DFT results

r2SCAN+rVV10//rev-vdW-DF2 run on SiFCH3 adsorbate on the silicon-terminated (111) face of TiSi2 in the C54 structure (remark: the same calculation in rev-vdW-DF2 missed its lab check) finished: formation energy with CH4(g), SiH4(g), HF(g) and H2(g) as reference species = -1.44 eV